Computed values

compound, system, theory, remark, result
surface-hydroxylated m-HfO2(-111) (2.3 OH_t and 2.3 OH_br per nm²), "C atom (in C4H12GaN2; bonded to 3 H and N; one of 4 alike) of the adsorbed product of the step O-H* + Ga(NMe2)3 → O-Ga(NMe2)2* + HNMe2, coverage 0.76 per nm²", r²SCAN ΔSCF on r²SCAN+rVV10 geometries, not checked against measurements; the product may have lower forms, core-level C 1s binding-energy shift (relative to C bonded to 3 H and N in gaseous Ga(NMe2)3) -0.54 eV; initial-state part of the C 1s shift (relative to C bonded to 3 H and N in gaseous Ga(NMe2)3) 0.62 eV; final-state (screening) part of the C 1s shift (relative to C bonded to 3 H and N in gaseous Ga(NMe2)3) -1.16 eV
(101) face of alpha-cristobalite SiO2 carrying 4.9 hydroxyls per square nanometre as single silanols, "C atom (in C12H21O5Ti; bonded to 3 H and C; C-C 1.49 Å) of the adsorbed product of the step O-Ti(C5Me5)(OMe)2* + O3 → O-Ti(OMe)2(C5Me5O3)* (earlier: Ti(C5Me5)(OMe)3 binds at O-H and loses OMe as MeOH), coverage 0.61 per nm²", r²SCAN ΔSCF on r²SCAN+rVV10 geometries, not checked against measurements; the product may have lower forms, core-level C 1s binding-energy shift (relative to C bonded to 3 H and C in gaseous Ti(C5Me5)(OMe)3) 0.76 eV; initial-state part of the C 1s shift (relative to C bonded to 3 H and C in gaseous Ti(C5Me5)(OMe)3) 1.30 eV; final-state (screening) part of the C 1s shift (relative to C bonded to 3 H and C in gaseous Ti(C5Me5)(OMe)3) -0.54 eV